amorphous SiO2 with 4.1×10¹⁴ OH/cm², reaction O-H* + Ru(tmm)(CO)3 → O-Ru(CO)3(tmm·H)* (Ru(tmm)(CO)3 = tricarbonyl(trimethylenemethane)ruthenium) at a full inhibitor layer of acetic acid (bound by AcOH + OH* → C2H3O2* + H2O; 3.4 per nm²), 1.45 nm² cell, gas at 10 Pa by transition-state theory on rev-vdW-DF2//r2SCAN+rVV10 (remark: not checked against measurements; an unconfirmed saddle; one patch of a glass that a learned potential made; the product can fall back, so it assumes a further step that takes 1 s; the slab has a lower form; with estimated vibrations) → log10 of the net rate per site in s⁻¹, ignoring competing reactions (150 °C) -27.1, log10 of the net rate per site in s⁻¹, ignoring competing reactions (250 °C) -24.6, log10 of the net rate per site in s⁻¹, ignoring competing reactions (350 °C) -23.0
clean ruthenium (0001) surface, reaction HfCp2Cl2 → Hf(C5H5)2Cl* + Cl* (HfCp2Cl2 = dichlorobis(cyclopentadienyl)hafnium) at a full inhibitor layer of acetic acid (bound by AcOH → C2H3O2* + ½ H2; 7.6 per nm²), less one molecule per cell,, 1.57 nm² cell, gas at 10 Pa by transition-state theory on r2SCAN+rVV10 (remark: not checked against measurements; a product has no bond to the surface, and might desorb; an unconfirmed saddle; the product can fall back, so it assumes a further step that takes 1 s; with estimated vibrations) → log10 of the net rate per site in s⁻¹, ignoring competing reactions (150 °C) -16.2, log10 of the net rate per site in s⁻¹, ignoring competing reactions (250 °C) -13.6, log10 of the net rate per site in s⁻¹, ignoring competing reactions (350 °C) -12.4
β-Si3N4(0001) with 6.0 OH and 6.0 NH per nm², reaction O-[C3H9Si]* + MoO2Cl2 → O-MoOCl2(O[C3H9Si])* at a full inhibitor layer of (dimethylamino)trimethylsilane (bound by SiMe3(NMe2) + H* → SiC3H9* + C2H7N; 2.0 per nm²), less one molecule per cell,, 1.50 nm² cell, gas at 10 Pa by transition-state theory on HSE06-D3(BJ)//r2SCAN+rVV10 (remark: not checked against measurements; an unconfirmed saddle; the slab has a lower form; with estimated vibrations) → log10 of the net rate per site in s⁻¹, ignoring competing reactions (250 °C) -18.2, log10 of the net rate per site in s⁻¹, ignoring competing reactions (400 °C) -14.2, log10 of the net rate per site in s⁻¹, ignoring competing reactions (550 °C) -11.6